{"formula": "Cs2TeCl6 (cesium tellurium chloride)", "sg": "Fm-3m", "case": "substitutional Mo on the Te site, substitution level 1/4", "xc": "DFT-PBE", "computed gap between filled and empty levels [eV]": 0.000}
{"formula": "Al6As2PSb3", "sg": "P31m", "xc": "DFT (LDA)", "computed gap between filled and empty levels [eV]": 0.188}
{"formula": "MgCd2Zn3O6", "sg": "P3m1", "case": "substitutional Ga on the Cd site (site 2 of 2), substitution level 1/6", "xc": "vdW-DF-C09", "computed gap between filled and empty levels [eV]": 0.000}
{"formula": "TiSnSe4", "sg": "P3m1", "case": "neutral Se vacancy (site 3 of 4), periodic cell with 24 atoms", "xc": "DFT-PBEsol", "computed gap between filled and empty levels [eV]": 0.000}
{"formula": "Ge2SbAsTe5", "sg": "P3m1", "xc": "DFT (LDA)", "computed gap between filled and empty levels [eV]": 0.119}
{"formula": "Ga5AlAs6", "sg": "P3m1", "case": "substitutional Hg on the Ga site (site 5 of 5), substitution level 1/15", "xc": "r2SCAN+rVV10", "computed gap between filled and empty levels [eV]": 0.000}
{"formula": "2H-aluminum phosphide", "case": "neutral native P interstitial, periodic cell with 36 atoms", "xc": "DFT-HSE06", "computed gap between filled and empty levels [eV]": 0.402, "largest spin moment on one atom [μB]": 0.137}
{"formula": "CdZn2O3", "sg": "P3m1", "case": "substitutional N on the O site (next to 4 Zn), doped with 16.7% nitrogen", "xc": "DFT (LDA)", "computed gap between filled and empty levels [eV]": 0.000}